rev-vdW-DF2 predicts that the band of the Si-O stretch of OH bonded to Si (mixed with the bend of OH bonded to Si; motion of the slab's own bonds; the higher in wavenumber of 2 such; 2 modes per cell) at the reacting site after the step O-H* + Si(nPr)(OMe)3 → O-Si(OMe)3* + C3H8 on amorphous SiO2 with 4.1 OH per nm² (1.5 nm² cell) (remark: one small patch, and a learned potential made the glass; the product may have lower forms) has a mean internuclear distance r of the bonds taking part in the stretch of 1.620 Å.
rev-vdW-DF2 gives the band of the Ge-H stretch of GeH2 bonded to Ge (mixed with the antisymmetric Ge-H stretch of GeH2 bonded to two Ge; the higher in wavenumber of 2 such; one mode per cell) at the reacting site after the step Ge2H6(g) → Ge2H5* + H* (at the two atoms of one dimer (bare Si and bare Ge)) on Si(001)-2×1 surface without adsorbates (2.4 nm² cell) (remark: the product may have lower forms) a mean internuclear distance r of the bonds taking part in the stretch of 1.545 Å.
rev-vdW-DF2 predicts that the band of the symmetric C-H stretch of CH3 bonded to Ir (one mode per cell) at the reacting site before the step Me* + H* → CH4 (earlier: CH4 dissociates at a bond to H) on clean Ir(111) surface (1.0 nm² cell) has a mean internuclear distance r of the bonds taking part in the stretch of 1.100 Å.
r2SCAN+rVV10 gives the band of the Al-O stretch of O bonded to three Al and Hf (mixed with the Al-O stretch of OH bonded to Al; one mode per cell) at the reacting site after the step O-H* + HfCl4 → O-HfCl3* + HCl on hydroxylated (1-102) face of α-Al2O3 with 4.1 singly coordinated and 4.1 multiply coordinated OH groups per nm² (1.2 nm² cell) (remark: the product may have lower forms) a mean internuclear distance r of the bonds taking part in the stretch of 1.878 Å and a Cartesian IFC between the bonded atoms in the bond direction of 5.1 eV/Å².
rev-vdW-DF2 predicts that the band of the antisymmetric Si-Cl stretch of Cl bonded to Si (mixed with the symmetric Si-N stretch of NH bonded to two Si; 2 modes per cell) at the reacting site after the step N-H* + SiCl4 → N-SiCl3* + HCl on β-Si3N4(0001) with 6.0 NH2/nm² and 6.0 NH/nm² (1.5 nm² cell) (remark: the product may have lower forms) has a mean internuclear distance r of the bonds taking part in the stretch of 2.065 Å.
r2SCAN+rVV10 predicts that the band of the antisymmetric C-H stretch of CH3 bonded to Si (2 modes per cell) at the reacting site before the step SiMe3* → SiMe2* + Me* (earlier: SiMe3(NMe2) dissociates at its bond to NMe2) on clean Ru(0001) surface (1.0 nm² cell) has a mean internuclear distance r of the bonds taking part in the stretch of 1.094 Å and a Cartesian IFC between the bonded atoms in the bond direction of 30.2 eV/Å².
rev-vdW-DF2 predicts that the band of the antisymmetric C-F stretch of CF bonded to C and two F (the higher in wavenumber of 2 such; one mode per cell) at the reacting site after the step OH* + CF3COOH → O2CCF3* + H2O on hydroxylated monoclinic HfO2(-111) with terminal and bridging OH densities of 2.3 and 2.3 nm⁻² respectively (1.3 nm² cell) (remark: the product may have lower forms) has a mean internuclear distance r of the bonds taking part in the stretch of 1.342 Å.
rev-vdW-DF2 predicts that the band of the Si-O stretch of O bonded to Ga and Si (one mode per cell) at the reacting site before the step O-H* + O-SiH2(NEt2)* → (O)2SiH2* + HNEt2 (earlier: SiH2(NEt2)2 binds at O-H and loses NEt2 as HNEt2) on amorphous InGaZnO4 slab bearing 6.9 OH per square nanometer of surface (1.2 nm² cell) (remark: one small patch, and a learned potential made the glass) has a mean internuclear distance r of the bonds taking part in the stretch of 1.639 Å.
rev-vdW-DF2 predicts that the band of the C-H stretch of CH2 bonded to three Mo (the lower in wavenumber of 2 such; one mode per cell) at the reacting site after the step Me* → CH2* + H* (earlier: Me is adsorbed alone) on clean Mo(110) surface (1.1 nm² cell) (remark: the product may have lower forms) has a mean internuclear distance r of the bonds taking part in the stretch of 1.159 Å.
rev-vdW-DF2 gives the band of the Ge-P stretch of PH2 bonded to Ge (one mode per cell) at the reacting site after the step PH3(g) → PH2* + H* (at two bonded surface atoms (bare Ge and bare Ge)) on otherwise H-covered Ge(110) (1.4 nm² cell) (remark: the product may have lower forms) a mean internuclear distance r of the bonds taking part in the stretch of 2.365 Å.
DFT (PBEsol) gives the band of the symmetric C-H stretch of CH3 bonded to Si (one mode per cell) at the reacting site after the step SiH3CH3(g) → SiH2CH3* + H* (at the two atoms of one dimer (bare Si and bare Si)) on clean Si0.5Ge0.5(001)-2×1 (2.5 nm² cell) (remark: the product may have lower forms) a mean internuclear distance r of the bonds taking part in the stretch of 1.103 Å.
r2SCAN+rVV10 predicts that the band of the Ti-N stretch of N bonded to Mo and five Ti (one mode per cell) at the reacting site after the step MoO2Cl2 → MoO2Cl* + Cl* on bare TiN(100) (1.2 nm² cell) (remark: the product may have lower forms) has a mean internuclear distance r of the bonds taking part in the stretch of 2.194 Å, a Cartesian IFC between the bonded atoms in the bond direction of 2.5 eV/Å² and a contrib. of named motion to band of 51 %.